DFT results

Compound, Space group, System, Theory, Remark, Result
Ge2Sb2SeSTe3, No. 8, -, PBEsol, doubtful: the cell and its end members may not have kept one structure, ΔE_mix vs. Cm Ge2Sb2Se2Te3 and Cm Ge2Sb2S2Te3 -0.176 meV/atom
GaTlSeTe, No. 69, -, PBEsol, -, cell length a 6.605 Å; lattice constant b 11.40 Å; unit-cell parameter c 11.73 Å; theoretical density 7.224 g/cm3; ⟨d_NN⟩ 2.711 Å; avg. distance from Tl to its 10 NNs 3.433 Å
B11 ZrAg, P4/nmm, "Au substituting for Ag, 1 in 16", PBEsol, -, DOS within ~0.4 eV of E_F 0.546 states/eV per atom
CuLa4LiO8, No. 65, "neutral V_O (next to 1 Cu and 1 Li), 28-atom supercell, elemental reference states", r²SCAN, doubtful: it includes the strain energy of another functional's geometry, energy of formation 2.8 eV
SnCdNa2Se4, No. 12, -, PBE0@PBE, -, calculated band gap E_g 1.5 eV
WNbO4(100) slab, No. 119, 6.0 Å thick film, PET-OMAD-S (machine-learned potential), -, specific surface energy 1.4 J/m2
RbFeS2, C2/c, -, PBEsol, -, magnetic moment 0.2 μ_B/atom
ilmenite-type SnZnO3(0001) slab, No. 148, 9.4 Å thick film, rigid-ion Morse (force field), -, specific surface energy 0.9 J/m2
NiAs-type MnSb(10-10) slab, -, 3.5 Å thick film, PBEsol, doubtful: it includes the strain energy of another functional's geometry, specific surface energy 1.0 J/m2
BiSnSbTe4, No. 160, -, SCAN, doubtful: it includes the strain energy of another functional's geometry, ΔH_f -0.2 eV atom⁻¹
TiGe, P63/mmc, "(0001) surface, 15.2 Å film", PBE+SOC, -, DOS at the Fermi level 0.467 states/eV per atom
In2Pt, No. 225, -, PBE, -, calculated band gap E_g 0.0 eV